{"formula": "SrCaCo4N4", "sg": "I422, no. 97", "xc": "r2SCAN", "remark": "doubtful: the cell and its end members may not have kept one structure", "energy of mixing from SrCo2N2 and CaCo2N2 in the I4/mcm structure [meV/atom]": 5.856}